Calculated properties

Zr2CN in P4/mmm by PBEsol (remark: without LO-TO splitting) => maximum zone-center phonon frequency (no LO-TO splitting) 522 cm⁻¹